When F on O's site next to Y on Hf's site in HfO2 (Pca21) (charge -1, spin 1/2, on the O site with 3 Hf at a mean 2.10 Å, about C1 symmetry, nucleus: O with 3 Hf at 2.05 to 2.17 Å and 1 Y at 2.91 Å, 2.17 Å from the atom with the most spin) is calculated with hybrid DFT (HSE06) (remark: this charge is never the stable one; the electron may be partly the host's own), the net p spin on the atom (in its PAW sphere) is 0.022 electrons.
When Sc on Zr's site in monoclinic ZrO2 (P21/c) (charge +1, spin 1, about C1 symmetry, nucleus: O with 3 Zr at 2.05 to 2.22 Å, 4.08 Å from the atom with the most spin) is calculated with hybrid DFT (HSE06) (remark: a lower, rearranged state exists), the net p spin on the atom (in its PAW sphere) is 0.086 electrons.